Calculated properties

formula & symmetry & functional & remark & mixing enthalpy with respect to R$\bar{3}$m Te$_2$As$_2$Se and R$\bar{3}$m Te$_2$P$_2$Se [meV per atom] \\
\hline
Te4As3PSe2 & Cm & B1WC & doubtful: it includes the strain energy of another functional's geometry & 3.904 \\
AsPSeTe$_2$ & No. 12 & SCAN+rVV10 & doubtful: the cell and its end members may not have kept one structure & 3.474 \\